DFT results

Within EAM (force field), Al2Co2Cu3 [R3m, #160] (remark: without LO-TO splitting) is found to have a top zone-centre optical mode of 289 cm⁻¹.